## reaction IrCp(CO)2* → Ir(cyclo[CCHCHCHCH])(CO)2* + H* on Ir(111) precovered with 5.6 NH per nm², 1.61 nm² of surface per periodic cell
rev-vdW-DF2 results
remark: the layer has a lower arrangement that the search missed; counts from the reactant's rearranged layer; the top may be too high, as its layer is in a higher form than the reactant's; the search may have missed a lower arrangement of the layer
stretched C-H bond length in the TS geometry (bond breaking): 1.47 Å
TS imaginary mode frequency with a frozen slab (absolute value): 670 cm^-1
net Bader charge of the adsorbate at the transition state: -0.50 e
zero-point energy contribution to the forward activation barrier: -0.17 eV

## the reaction HCHO* → HCO* + H* on Mo(110) precovered with 6.2 Br per nm², 1.12 nm² cell
rev-vdW-DF2 results
stretched C-H bond length in the TS geometry (bond breaking): 1.51 Å
TS imaginary mode frequency with a frozen slab (absolute value): 914 cm^-1
net Bader charge of the adsorbate at the transition state: -1.01 e
zero-point energy contribution to the forward activation barrier: -0.12 eV

## CH2C(O)CHCC(a) → CHC(O)CHCC(a) + H(a) on the Rh(100) facet
rev-vdW-DF2 results
stretched C-H bond length in the TS geometry (bond breaking): 1.57 Å
TS imaginary mode frequency with a frozen slab (absolute value): 902 cm^-1
net Bader charge of the adsorbate at the transition state: -0.76 e
zero-point energy contribution to the forward activation barrier: -0.16 eV

## reaction Ru(acac)2(CO)2* → Ru(CH3C(O)CHC(CH2)O)(acac)(CO)2* + H* on Ru(0001) precovered with 5.0 CH3 per nm², 1.59 nm² cell, acac: acetylacetonate
rev-vdW-DF2 results
stretched C-H bond length in the TS geometry (bond breaking): 1.42 Å
TS imaginary mode frequency with a frozen slab (absolute value): 746 cm^-1
net Bader charge of the adsorbate at the transition state: -1.18 e
zero-point energy contribution to the forward activation barrier: -0.13 eV